First-principles data

Crystal; Space group; Method; ΔH_mix relative to Hf2Cu2SnSiAs2 (P-4m2) and Hf2Cu2SnSiP2 (P-4m2) [meV per atom]
ordered HfCuSn0.5Si0.5As0.75P0.25; Fmm2; DFT (PBEsol); 2.711